Calculated properties

According to r2SCAN with hybrid band edges, amorphous Ta0.8La0.2O2.3 in contact with GaN (remark: a learned potential made the glass) has a VBO (barrier for holes) of 0.99 eV.